{"compound": "ordered W0.5Mo0.5SSe", "space_group": "P-6m2, no. 187", "system": "antimony-for-tungsten substitution (SbW), 1/4 substitution", "method": "PET-OMat-S (machine-learned potential)", "remark": "doubtful: it includes the strain energy of another functional's geometry", "energy of substitution [eV]": 4.69}
{"compound": "ordered W0.5Mo0.5GeSi", "space_group": "P4mm, no. 99", "system": "niobium-for-tungsten substitution (NbW), 1/4 substitution", "method": "SCAN", "remark": "doubtful: it includes the strain energy of another functional's geometry", "energy of substitution [eV]": -0.86}
{"compound": "Y3Pd4", "space_group": "R-3, no. 148", "system": "silver-for-palladium substitution (AgPd) (site 2 of 3), 1/16 substitution", "method": "DFT-r2SCAN", "energy of substitution [eV]": 1.11}
{"compound": "Li2Mg", "space_group": "Cmcm", "system": "Pb substituting for Mg, 1 in 12", "method": "DFT-r2SCAN", "energy of substitution [eV]": -1.41}
{"compound": "ordered In0.25Ga0.25Al0.5Sb", "space_group": "Amm2, no. 38", "system": "cadmium-for-gallium substitution (CdGa), 1/4 substitution", "method": "DFT-r2SCAN", "energy of substitution [eV]": 0.52}
{"compound": "Pd5CdSe", "space_group": "P4/mmm, no. 123", "system": "cobalt-for-cadmium substitution (CoCd), 1/4 substitution", "method": "PET-OMat-S (machine-learned potential)", "energy of substitution [eV]": 1.76}
{"compound": "Si4C3Ge", "space_group": "P-43m, no. 215", "system": "gallium-for-silicon substitution (GaSi), 1/32 substitution", "method": "DFT-PBE", "energy of substitution [eV]": 0.86}
{"compound": "zirconium germanate (ZrGeO4)", "space_group": "F222, no. 22", "system": "arsenic-for-oxygen substitution (AsO) (3-fold site), (110) biaxial strain ε∥ = +1.5% (ordered-cell indexing), 1 of 20 sublattice sites", "method": "DFT-r2SCAN", "remark": "doubtful: it includes the strain energy of another functional's geometry", "energy of substitution [eV]": 6.55}
{"compound": "GaAl3As3Bi", "space_group": "R3m, no. 160", "system": "tin-for-gallium substitution (SnGa), 1/4 substitution", "method": "DFT (LDA)", "remark": "doubtful: it includes the strain energy of another functional's geometry", "energy of substitution [eV]": 1.16}
{"compound": "shandite-type Co3InSnS2", "system": "aluminum-for-tin substitution (AlSn), 1/4 substitution", "method": "PW91", "remark": "doubtful: it includes the strain energy of another functional's geometry", "energy of substitution [eV]": -0.13}
{"compound": "beta-silicon carbide", "system": "nitrogen-for-carbon substitution (NC), 1/16 substitution", "method": "PBEsol+D3", "remark": "doubtful: it includes the strain energy of another functional's geometry", "energy of substitution [eV]": -0.84}
{"compound": "Sb2SeSTe", "space_group": "P2/m", "system": "Al substituting for Sb (next to 2 S, 1 Se and 3 Te), 1 in 16", "method": "DFT (LDA)", "remark": "doubtful: it includes the strain energy of another functional's geometry", "energy of substitution [eV]": -1.15}
{"compound": "TiNi3As4", "space_group": "P-3m1, no. 164", "system": "hafnium-for-titanium substitution (HfTi), 1/4 substitution", "method": "DFT-PBEsol", "energy of substitution [eV]": -0.02}
{"compound": "C15 TaV2", "space_group": "Fd-3m, no. 227", "system": "tungsten-for-tantalum substitution (W_Ta), 1/8 substitution", "method": "DFT-PBE", "remark": "doubtful: it includes the strain energy of another functional's geometry", "energy of substitution [eV]": -0.05}
{"compound": "ZrSnSe4", "space_group": "P2/m, no. 10", "system": "bismuth-for-selenium substitution (BiSe) (next to 2 Sn and 1 Zr), 1/16 substitution", "method": "DFT (LDA)", "remark": "doubtful: it includes the strain energy of another functional's geometry", "energy of substitution [eV]": 1.15}
{"compound": "Ti4MoN5", "space_group": "C2/m, no. 12", "system": "carbon-for-nitrogen substitution (CN) (next to 2 Mo and 4 Ti), 1/15 substitution", "method": "DFT (LDA)", "remark": "doubtful: it includes the strain energy of another functional's geometry", "energy of substitution [eV]": 1.98}
{"compound": "MgCuAs", "space_group": "P4/nmm, no. 129", "system": "nickel-for-copper substitution (NiCu), 1/8 substitution", "method": "DFT-PBE", "energy of substitution [eV]": -0.31}
{"compound": "Mg3Al2O6", "space_group": "R3m, no. 160", "system": "antimony-for-magnesium substitution (SbMg) (site 2 of 3), 1/12 substitution", "method": "MACE-MPA-0 (machine-learned potential)", "energy of substitution [eV]": 5.55}
{"compound": "NbWSe3Te", "space_group": "P3m1, no. 156", "system": "bismuth-for-tungsten substitution (BiW), 1/4 substitution", "method": "r2SCAN+SOC", "remark": "doubtful: it includes the strain energy of another functional's geometry", "energy of substitution [eV]": 3.31}
{"compound": "Ga2AlAs3", "space_group": "P1, no. 1", "system": "germanium-for-aluminum substitution (GeAl) (site 1 of 2), 1/4 substitution", "method": "PET-OMat-S (machine-learned potential)", "energy of substitution [eV]": 1.30}
{"compound": "ordered HgS0.5Se0.5", "space_group": "P3m1, no. 156", "system": "aluminum-for-mercury substitution (AlHg) (next to 1 S and 3 Se), 1/16 substitution", "method": "SevenNet-l3i5 (machine-learned potential)", "energy of substitution [eV]": -1.69}
{"compound": "ordered In0.5Ga0.5Te", "space_group": "R-3m, no. 166", "system": "zinc-for-gallium substitution (ZnGa), 1/7 substitution", "method": "DFT-PBEsol", "energy of substitution [eV]": 0.00}
{"compound": "ordered In0.75Ga0.25Se0.75S0.25", "space_group": "P3m1, no. 156", "system": "iodine-for-selenium substitution (ISe) (site 1 of 3), 1/12 substitution", "method": "PBE+D3", "remark": "doubtful: it includes the strain energy of another functional's geometry", "energy of substitution [eV]": 0.79}
{"compound": "Sn3PbTe4", "space_group": "Pm-3m, no. 221", "system": "antimony-for-tellurium substitution (SbTe) (next to 6 Sn), 1/16 substitution", "method": "PET-OMAD-S (machine-learned potential)", "energy of substitution [eV]": 0.70}